Computed values

Formula	Space group	Theory	Width of the fully spin-polarized energy window below the VBM [eV]	Absolute difference between majority- and minority-spin CBM energies [eV]
Ca2EuV2O8	R-3m	r²SCAN	3.68	0.20
monoclinic Mn(SO₄)(OH)·2H₂O	#14	r2SCAN+U+rVV10	0.87	2.31